Task: estimate the DFT-r2SCAN result for tetragonal (P42/nmc) HfO2 with Al on 3.12% of the cation sites, Gd on 3.12% of the cation sites and compensating vacancies on 1.56% of the O sites (stress-free, one quasi-random Hf30AlGdO63 cell) (remark: not checked against measurements; the tetragonal cell is distorted, and is tetragonal only on average).
Answer: min(apc, bpc, cpc) 5.078 angstrom, pseudocubic lattice parameter bpc, with apc ≤ bpc ≤ cpc 5.092 angstrom and longest pseudocubic lattice parameter 5.220 angstrom

Task: estimate the DFT-PBEsol result for antipolar orthorhombic Pbca Hf0.5Zr0.5O2 with a magnesium cation fraction of 3.12% and a compensating oxygen-vacancy concentration of 1.56% of O sites (clamped to the polar phase's (111) plane at -3% biaxial strain, in its own lowest orientation, one quasi-random Zr16Hf15MgO63 cell) (remark: not checked against measurements).
Answer: min(apc, bpc, cpc) 4.963 angstrom, pseudocubic lattice parameter bpc, with apc ≤ bpc ≤ cpc 5.024 angstrom and longest pseudocubic lattice parameter 5.171 angstrom

Task: estimate the r2SCAN+rVV10 result for La,F-codoped monoclinic Hf0.5Zr0.5O2 (P21/c) with La on 12.5% of cation sites and F on 6.25% of anion sites (stress-free, one quasi-random Hf14Zr14La4O60F4 cell) (remark: not checked against measurements).
Answer: min(apc, bpc, cpc) 5.228 angstrom, pseudocubic lattice parameter bpc, with apc ≤ bpc ≤ cpc 5.231 angstrom and longest pseudocubic lattice parameter 5.385 angstrom

Q: What does DFT-r2SCAN give for monoclinic (P21/c) ZrO2 with Ga on 6.25% and Sc on 6.25% of cation sites and compensating vacancies on 3.12% of O sites (stress-free, one quasi-random Zr28Ga2Sc2O62 cell) (remark: not checked against measurements)?
A: The min(apc, bpc, cpc) is 5.162 angstrom, the pseudocubic lattice parameter bpc, with apc ≤ bpc ≤ cpc is 5.187 angstrom and the longest pseudocubic lattice parameter is 5.313 angstrom.

Task: estimate the r2SCAN+rVV10 result for monoclinic (P21/c) ZrO2 with Lu on 3.12% of the cation sites and Ta on 3.12% of the cation sites (stress-free, one quasi-random Zr30LuTaO64 cell) (remark: not checked against measurements).
Answer: min(apc, bpc, cpc) 5.127 angstrom, pseudocubic lattice parameter bpc, with apc ≤ bpc ≤ cpc 5.231 angstrom and longest pseudocubic lattice parameter 5.286 angstrom

Q: What does DFT (LDA) give for vacancy-compensated Sr-doped Hf0.75Zr0.25O2 (monoclinic, P21/c) with 3.12% Sr on cation sites and 1.56% vacancies on O sites (stress-free, one quasi-random Hf23Zr8SrO63 cell) (remark: not checked against measurements)?
A: The min(apc, bpc, cpc) is 5.069 angstrom, the pseudocubic lattice parameter bpc, with apc ≤ bpc ≤ cpc is 5.164 angstrom and the longest pseudocubic lattice parameter is 5.234 angstrom.

Task: estimate the DFT-PBEsol result for vacancy-compensated In-doped ZrO2 (monoclinic, P21/c) with 6.25% In on cation sites and 1.56% vacancies on O sites (stress-free, one quasi-random Zr30In2O63 cell) (remark: not checked against measurements).
Answer: min(apc, bpc, cpc) 5.140 angstrom, pseudocubic lattice parameter bpc, with apc ≤ bpc ≤ cpc 5.208 angstrom and longest pseudocubic lattice parameter 5.308 angstrom

Task: estimate the r2SCAN+rVV10 result for monoclinic (P21/c) HfO2 with Zr on 75% of the cation sites, with the dopants filling adjacent cation planes in turn, normal to the polar phase's a axis (stress-free, Zr24Hf8O64 cell).
Answer: min(apc, bpc, cpc) 5.118 angstrom, pseudocubic lattice parameter bpc, with apc ≤ bpc ≤ cpc 5.220 angstrom and longest pseudocubic lattice parameter 5.281 angstrom

Task: estimate the r2SCAN+rVV10 result for antipolar orthorhombic Pbca Hf0.5Zr0.5O2 with a gallium cation fraction of 6.25% and a compensating oxygen-vacancy concentration of 1.56% of O sites (clamped to the polar phase's (111) plane at +3% biaxial strain, in its own lowest orientation, one quasi-random Hf15Zr15Ga2O63 cell) (remark: not checked against measurements).
Answer: min(apc, bpc, cpc) 5.077 angstrom, pseudocubic lattice parameter bpc, with apc ≤ bpc ≤ cpc 5.123 angstrom and longest pseudocubic lattice parameter 5.277 angstrom

Q: What does DFT (LDA) give for antipolar orthorhombic Hf0.5Zr0.5O2 (space group Pbca) in which gallium and scandium substitute for 6.25% and 6.25% of the cations, respectively, and 3.12% of the oxygen sites are left empty to compensate (stress-free, one quasi-random Hf14Zr14Ga2Sc2O62 cell) (remark: not checked against measurements)?
A: The min(apc, bpc, cpc) is 4.977 angstrom, the pseudocubic lattice parameter bpc, with apc ≤ bpc ≤ cpc is 5.009 angstrom and the longest pseudocubic lattice parameter is 5.143 angstrom.

Q: What does r2SCAN+rVV10 give for Yb-doped tetragonal (P42/nmc) ZrO2 with Yb on 18.8% of cation sites and compensating vacancies on 4.69% of O sites (stress-free, one quasi-random Zr26Yb6O61 cell) (remark: not checked against measurements; nearer to cubic than to tetragonal)?
A: The min(apc, bpc, cpc) is 5.127 angstrom, the pseudocubic lattice parameter bpc, with apc ≤ bpc ≤ cpc is 5.128 angstrom and the longest pseudocubic lattice parameter is 5.134 angstrom.

Q: What does DFT (LDA) give for Al-doped tetragonal (P42/nmc) ZrO2 with Al on 6.25% of cation sites and compensating vacancies on 1.56% of O sites (clamped to the polar phase's (001) plane at -1% biaxial strain, in its own lowest orientation, one quasi-random Zr30Al2O63 cell) (remark: not checked against measurements)?
A: The min(apc, bpc, cpc) is 4.950 angstrom, the pseudocubic lattice parameter bpc, with apc ≤ bpc ≤ cpc is 5.031 angstrom and the longest pseudocubic lattice parameter is 5.138 angstrom.

Q: What does DFT-HSE06 give for tetragonal (P42/nmc) HfO2 with Sn on 6.25% of the cation sites and uncompensated vacancies on 3.12% of the O sites (stress-free, one quasi-random Hf30Sn2O62 cell) (remark: not checked against measurements; the tetragonal cell is distorted, and is tetragonal only on average)?
A: The min(apc, bpc, cpc) is 5.073 angstrom, the pseudocubic lattice parameter bpc, with apc ≤ bpc ≤ cpc is 5.078 angstrom and the longest pseudocubic lattice parameter is 5.213 angstrom.

Task: estimate the DFT-PBEsol result for antipolar orthorhombic ZrO2 (space group Pbca) in which gadolinium and germanium substitute for 6.25% and 3.12% of the cations, respectively, and 1.56% of the oxygen sites are left empty to compensate (stress-free, one quasi-random Zr29Gd2GeO63 cell) (remark: not checked against measurements).
Answer: min(apc, bpc, cpc) 5.050 angstrom, pseudocubic lattice parameter bpc, with apc ≤ bpc ≤ cpc 5.076 angstrom and longest pseudocubic lattice parameter 5.256 angstrom

Q: What does r2SCAN+rVV10 give for tetragonal (P42/nmc) HfO2 with Gd on 6.25% of the cation sites and compensating vacancies on 1.56% of the O sites (clamped to the polar phase's (001) plane at 0% biaxial strain, in its own lowest orientation, one quasi-random Hf30Gd2O63 cell) (remark: not checked against measurements; the tetragonal cell is distorted, and is tetragonal only on average)?
A: The min(apc, bpc, cpc) is 5.036 angstrom, the pseudocubic lattice parameter bpc, with apc ≤ bpc ≤ cpc is 5.092 angstrom and the longest pseudocubic lattice parameter is 5.251 angstrom.

Task: estimate the r2SCAN+rVV10 result for Mg-doped tetragonal (P42/nmc) Hf0.5Zr0.5O2 with Mg on 9.38% of cation sites and compensating vacancies on 4.69% of O sites (stress-free, one quasi-random Zr15Hf14Mg3O61 cell) (remark: not checked against measurements).
Answer: min(apc, bpc, cpc) 5.059 angstrom, pseudocubic lattice parameter bpc, with apc ≤ bpc ≤ cpc 5.061 angstrom and longest pseudocubic lattice parameter 5.111 angstrom

Q: What does DFT-HSE06 give for monoclinic (P21/c) Hf0.5Zr0.5O2 with Y on 3.12% of the cation sites and Ta on 3.12% of the cation sites (stress-free, one quasi-random Hf15Zr15YTaO64 cell) (remark: not checked against measurements)?
A: The min(apc, bpc, cpc) is 5.144 angstrom, the pseudocubic lattice parameter bpc, with apc ≤ bpc ≤ cpc is 5.188 angstrom and the longest pseudocubic lattice parameter is 5.317 angstrom.

Task: estimate the DFT-PBEsol result for antipolar orthorhombic Pbca HfO2 with an aluminum cation fraction of 18.8% and a compensating oxygen-vacancy concentration of 4.69% of O sites (stress-free, one quasi-random Hf26Al6O61 cell) (remark: not checked against measurements).
Answer: min(apc, bpc, cpc) 5.002 angstrom, pseudocubic lattice parameter bpc, with apc ≤ bpc ≤ cpc 5.003 angstrom and longest pseudocubic lattice parameter 5.137 angstrom

Q: What does r2SCAN+rVV10 give for polar orthorhombic (Pca21) ZrO2 with Mg on 3.12% of the cation sites and compensating vacancies on 1.56% of the O sites (clamped to the polar phase's (001) plane at 0% biaxial strain, in its own lowest orientation, one quasi-random Zr31MgO63 cell) (remark: not checked against measurements)?
A: The min(apc, bpc, cpc) is 5.059 angstrom, the pseudocubic lattice parameter bpc, with apc ≤ bpc ≤ cpc is 5.094 angstrom and the longest pseudocubic lattice parameter is 5.261 angstrom.

Task: estimate the r2SCAN+rVV10 result for Lu-doped tetragonal (P42/nmc) Hf0.5Zr0.5O2 with Lu on 6.25% of cation sites and compensating vacancies on 1.56% of O sites (clamped to the polar phase's (111) plane at 0% biaxial strain, in its own lowest orientation, one quasi-random Hf15Zr15Lu2O63 cell) (remark: not checked against measurements).
Answer: min(apc, bpc, cpc) 5.071 angstrom, pseudocubic lattice parameter bpc, with apc ≤ bpc ≤ cpc 5.082 angstrom and longest pseudocubic lattice parameter 5.179 angstrom

Task: estimate the DFT-r2SCAN result for t-phase (P42/nmc) HfO2 with Al and Si dopants on 6.25% and 3.12% of the cation sites and compensating vacancies on 1.56% of the O sublattice (stress-free, one quasi-random Hf29Al2SiO63 cell) (remark: not checked against measurements; the tetragonal cell is distorted, and is tetragonal only on average).
Answer: min(apc, bpc, cpc) 5.034 angstrom, pseudocubic lattice parameter bpc, with apc ≤ bpc ≤ cpc 5.056 angstrom and longest pseudocubic lattice parameter 5.196 angstrom

Task: estimate the DFT-PBEsol result for non-polar orthorhombic (Pbcn) HfO2 with Zr on 25% of the cation sites, with the dopants filling adjacent cation planes in turn, normal to the polar phase's c axis (stress-free, Hf24Zr8O64 cell).
Answer: min(apc, bpc, cpc) 4.924 angstrom, pseudocubic lattice parameter bpc, with apc ≤ bpc ≤ cpc 5.201 angstrom and longest pseudocubic lattice parameter 5.707 angstrom

Q: What does DFT-r2SCAN give for Hf0.5Zr0.5O2 (monoclinic, P21/c) (clamped to the polar phase's (111) plane at 0% biaxial strain, in its own lowest orientation, one quasi-random Hf16Zr16O64 cell) (remark: not checked against measurements; the monoclinic phase is strongly distorted)?
A: The min(apc, bpc, cpc) is 5.085 angstrom, the pseudocubic lattice parameter bpc, with apc ≤ bpc ≤ cpc is 5.191 angstrom and the longest pseudocubic lattice parameter is 5.419 angstrom.

Q: What does r2SCAN+rVV10 give for tetragonal (P42/nmc) Hf0.5Zr0.5O2 with Ce on 9.38% of the cation sites (stress-free, one quasi-random Zr15Hf14Ce3O64 cell)?
A: The min(apc, bpc, cpc) is 5.098 angstrom, the pseudocubic lattice parameter bpc, with apc ≤ bpc ≤ cpc is 5.106 angstrom and the longest pseudocubic lattice parameter is 5.207 angstrom.